Simulation summary

1. Mo(110) (clean surface), Ti atom (bonded to 4 Br, and to 4 Mo of the surface) of intact adsorbed TiBr4, adsorption density 0.89 nm⁻²: RPBE ΔSCF on r2SCAN+rVV10 geometries (remark: not checked against measurements; partly dissociated, with a bond stretched by over 18%; at best metastable, as a reacted form is lower; less sure for a transition metal in a compound) core-level Ti 2p3/2 binding-energy shift (relative to Ti bonded to 4 Br in gaseous TiBr4, after adding the adsorbate-free surface's work function) -5.36 eV
2. the gas-phase protolysis MoCl5 + PH3 → Mo(PH2)Cl4 + HCl: PW6B95-D3(BJ)//ωB97X-D3(BJ) (remark: the same calculation in ωB97M-V missed its lab check on activation energies) activation enthalpy at 298 K (from separated reactants, doublet path) 51.2 kJ/mol
3. magnesium aluminate spinel in Fd3̄m, Ce_Al: DD-RSH-CAM (remark: less sure for a partly filled d or f shell; the host's gap may be too wide; not checked against measurements) transition level above valence band (+1/0) 5.20 eV, transition level below conduction band (+1/0) 4.04 eV, transition level above valence band (0/-1) 8.52 eV, transition level below conduction band (0/-1) 0.72 eV
4. α-cristobalite SiO₂(101) slab bearing 4.9 single silanols (≡Si-OH) per square nanometer of surface, band of the O-H stretch of OH bonded to Si (one mode per cell) at the reacting site before the step Ta-O-H* + HfCl4 → Ta-O-HfCl3* + HCl (earlier: TaCl5 binds at O-H and loses Cl as HCl, then H2O replaces the grafted group's Cl with OH, releasing HCl (four times)), 1.6 nm² supercell: DFT-PBEsol (remark: not checked against measurements; rough, from few k-points) infrared intensity (per cell, summed over both in-plane directions) 360 km/mol
5. pair of identically oriented GaS monolayers stacked as AbbA BccB, +2% in-plane biaxial strain, sites labeled bottom to top, uppercase for anions and lowercase for cations: r2SCAN+rVV10 (remark: not checked against measurements) interlayer spacing between the facing atomic planes 3.169 Å, electrostatic potential step (vacuum above minus below) -4.8 mV, interlayer shear mode of rigid layers 16.6 cm-1, interlayer breathing mode of rigid layers 29.8 cm-1, mean electrostatic potential at the upper layer's atoms minus the lower's -5.5 mV, electron transfer from the lower layer to the upper 0.45 ×10¹² cm⁻²
6. COH adsorbed on Si-terminated ZrSi2(021) (axes c < a < b): rev-vdW-DF2 net Bader charge on the adsorbate -1.64 e, work function change on adsorption (one adsorbate per 0.92 nm²) -0.16 eV, highest harmonic wavenumber of the adsorbate 3575 cm-1
7. the reactant complex of the gas-phase ligand exchange IrH2F4 + SiH4 → IrH3F3 + SiH3F, doublet: PW6B95-D3(BJ)//ωB97X-D3(BJ) (remark: not checked against measurements; a species has a lower, rearranged form; strong spin-orbit coupling is left out) enthalpy at 298 K relative to the separated reactants 25.5 kJ/mol
8. gas-phase reaction Ti(OH)₂Br₂ + H₂O → Ti(OH)₃Br + HBr: r2SCAN-D4//ωB97X-D3(BJ) (remark: the same calculation in ωB97M-V missed its lab check on activation energies; the saddle lies below the separated products) activation enthalpy at 298 K (from separated reactants, singlet path) 7.8 kJ/mol